{"formula": "TaWTi6C8", "sg": "P2/m", "xc": "PBE", "remark": "doubtful: it includes the strain energy of another functional's geometry", "excess enthalpy over a mechanical mixture of R-3m WTi₃C₄ and R-3m TaTi₃C₄ [meV per atom]": 0.720}